Calculated properties

delafossite copper indium oxide (#166), temperature: 300 by r2SCAN+U => κL along c at 300 K (r2SCAN+U, phonon BTE) 38.21 W/(m K)
orthorhombic SrCu2O4 (#72), temperature: 300 by r2SCAN+U => κL along c at 300 K (r2SCAN+U, phonon BTE) 5.01 W/(m K)